DFT results

PET-OMat-S (machine-learned potential) predicts that tetragonal Mn2Bi2O3Se2 (I4/mmm, #139) (uniaxially strained by +1% along [100]) (remark: not the ground state) has an atomic volume of 18 Å3/atom.
DFT-r2SCAN predicts that HgZn5Te6 (Cm) (-3% biaxial strain in the (100) plane, other dimensions held) has an average nearest-neighbor distance ⟨dNN⟩ of 2.602 Å, a distance from tellurium to the closest atom in its first coordination shell of 2.577 Å and a longest Te bond length in the first coordination shell of 2.769 Å.
PBE+D3(BJ) predicts that trigonal Ga4Te2SeS (P3m1, #156) has a conduction-band effective mass of 0.12 m_e.
DFT (LDA) gives orthorhombic hafnium zirconate (HfZrO4) (Pmmn, #59) (+0.8% equibiaxial strain in (001)) a lattice parameter a of 3.573 Å, a b of 3.573 Å, a c of 10.16 Å, a density of 8.548 g/cm3, an average nearest-neighbor distance ⟨dNN⟩ of 2.070 Å and a distance from hafnium to the closest atom in its first coordination shell of 2.064 Å.